aminated monoclinic HfO$_{2}$(001) with 3.8 × 10¹⁴ cm⁻² bridging NH$_{2}$ and 3.8 × 10¹⁴ cm⁻² bridging OH, Hf atom (bonded to 4 Cl, and to O and N of the surface) of intact adsorbed HfCl4, surface coverage 0.95 nm⁻² by r2SCAN+rVV10 (remark: the surface is metastable, as it has a lower form) => min. Hf-Cl bond distance 2.35 Å, maximum Hf–Cl bond length 2.48 Å, Hf–O bond length to the surface 2.05 Å, Hf–N bond length to the surface 2.59 Å, height along the surface normal, measured from the adsorbate-free slab's topmost heavy atom 1.6 Å